Computed values

At the r²SCAN+rVV10 level, a 6-atom Ta cluster on bare TiC(100) (lowest heaped or upright form) shows a shortest Ta-Ta distance within the cluster of 2.61 Å, a shortest distance to a surface C atom of 2.04 Å, a net Bader charge on the cluster of 2.21 e, a net Hirshfeld spin moment on the cluster of 0.0 μB and an adhesion energy against the free cluster frozen in this shape (positive if bound) of 16.43 eV.